When ordered Ge0.5Sn0.5S1.5Te0.5 (space group P3m1) (-1.5% biaxial strain in the (0001) plane) is calculated with HSE06+D3(BJ) (remark: doubtful), the energy relative to the unstrained cell is 3.760 meV/atom.